First-principles data

HTaV (Cm), (010) face, 4.8 Å film | WC (remark: doubtful: it includes the strain energy of another functional's geometry) | surface energy: 2.99 J/m²